Simulation summary

Crystal; Symmetry; Functional; Crystal density [g/cm3]; Formation energy with respect to competing phases [meV/atom]
Cd3Se2Br2; P-4m2; r2SCAN+D4; 5.06; 35